compound	symmetry	case	theory	remark	calculated electronic band gap [eV]
rhombohedral Lu2BiSbO6	R3	-	DD-r²SCANH	-	5.39
tetragonal Ni2Cu2Al	I4/mmm	-	HSE06	doubtful: it relaxed to a cell whose proportions differ from the given one's by over 8%	0.00
monoclinic Ge3S5Se	Cm	-	r²SCAN	-	0.50
tetragonal Cs2SrF4	I4/mmm	+0.5% isotropic strain within the (001) plane	r²SCAN+rVV10+SOC	-	6.41